Simulation summary

## reaction Ni(dmap)2* → Ni(dmap)* + dmap* on Ni/Si-terminated NiSi(111) precovered with 2.6 N(CH3)2 per nm², 1.54 nm² cell, dmap: 1-dimethylamino-2-propoxide
rev-vdW-DF2 results
remark: the layer rearranges into a higher form than its reference, and a lower one may exist
Ni-O separation at the saddle point for the dissociating bond: 2.69 angstrom
absolute value of the transition-state imaginary frequency, frozen slab: 73 1/cm
Bader charge on the adsorbate in the transition state (net): -1.74 e
E_ZPE(TS) − E_ZPE(IS): -0.01 eV